First-principles data

PET-MAD-S 1.6 (machine-learned potential) predicts that Mg3SeTe2 [I-4m2] has a polycrystalline shear modulus in the Voigt-Reuss-Hill approximation of 14.78 GPa, an E_Hill of 39.37 GPa, an elastic constant C11 of 62.44 GPa, an elastic constant C12 of 21.15 GPa, an elastic constant C13 of 33.17 GPa and an elastic constant C33 of 51.30 GPa.
PBEsol+SOC predicts that Li3Ge [Fm-3m] has a density of states within about 0.2 eV of the Fermi energy of 0.327 states/eV per atom.
r2SCAN gives Zr8Pt [I4/mmm] an enthalpy of formation of -0.2 eV per atom.
SevenNet-l3i5 (machine-learned potential) gives TaPtNi₂ [No. 123] an elastic constant C44 of 61.38 GPa, a Poisson's ratio from the Hill-averaged bulk and shear moduli of 0.385, a vL (polycrystal) of 4.460 km s⁻¹, a transverse acoustic velocity vT in polycrystalline form of 1.931 km s⁻¹ and a θD from the mean sound velocity of 271.8 K.
r²SCAN+D3(BJ) gives C₁₀H₁₈Br₂N₄S₂Sn [No. 2] (under an applied pressure of 1 GPa) a lowest optical-branch frequency at the BZ center (negative for an imaginary mode) of 43.72 cm-1.
PET-OMat-S (machine-learned potential) gives Pt₃CuAl₄ [No. 47] an incompressibility of 162 GPa.
OFR2 predicts that Ti₃Se₄Te₂ [No. 12] (remark: doubtful: it includes the strain energy of another functional's geometry) has an enthalpy of formation of -1.1 eV per atom.
PBEsol gives ordered Zn₀.₄Cd₀.₆S₀.₆Se₀.₄ [No. 160] an average volume per atom of 24 Å³ per atom.
DD-r²SCANH predicts that In₃Al₃P₄As₂ [No. 156] ((0001)-plane biaxial strain: +2%) has a calculated energy band gap of 1.9 eV.
GFN1-xTB (tight binding) gives TiMo₂S₈ [No. 164] (under an applied pressure of 2 GPa) a calculated lowest direct band-gap energy E_dir of 0.569 eV.
PBEsol gives Ni3Li3Ga2 [Pmmm] an enthalpy of formation of -0.3 eV per atom.
rVV10 predicts that HfSnS2Se2 [Cm] has a lowest optical-branch frequency at the BZ center (negative for an imaginary mode) of 43.39 cm-1.
r2SCAN gives Y4N3 [R-3m] (at 4 GPa) a unit-cell parameter a of 3.455 angstrom, a c of 34.12 angstrom, a D_calc of 5.617 g/cc and a mean nearest-neighbour distance of 2.366 angstrom.
r²SCAN+D3(BJ) gives C₁₈H₁₆N₂O₄ [No. 2] (under an applied pressure of 1.5 GPa) a lowest optical-branch frequency at the BZ center (negative for an imaginary mode) of 69.33 cm-1.
PBEsol gives Si₂GeO₆ [No. 21] an average volume per atom of 15 Å³ per atom.
HSE06 predicts that grattarolaite (Fe₃PO₇) (remark: not the ground state) has a net spin moment of 1.4 μ_B/atom.